(010)-oriented monoclinic NaMoO$_3$F surface (space group P2$_1$/m), t$_{film}$ = 3.7 Å / DFT (LDA) (remark: doubtful: it includes the strain energy of another functional's geometry) / surface energy 0.42 J/m²